Simulation summary

When a (100)-oriented orthorhombic K$_2$Pt$_2$In surface (Immm) is calculated with RPBE (remark: on (100), C next to Pt, O to In and K), the RPBE energy barrier for CO$_2$ dissociation from the molecularly adsorbed state is 1.38 eV, the RPBE activation energy for CO$_2$ dissociation from the gas phase is 0.70 eV, the DFT-RPBE energy of side-by-side CO$_2$ dissociation products is 0.54 eV and the CO$_2$ dissociation TS energy (RPBE) is 0.70 eV. We ran RPBE on a (0001)-oriented hexagonal YNb$_3$Se$_6$ surface (P6$_3$22) (remark: on (0001), next to Y) and found that its RPBE energy barrier for CO$_2$ dissociation from the molecularly adsorbed state is 0.92 eV, its CO$_2$ dissociation TS energy (RPBE) is -0.17 eV and its DFT-RPBE energy of side-by-side CO$_2$ dissociation products is -0.41 eV.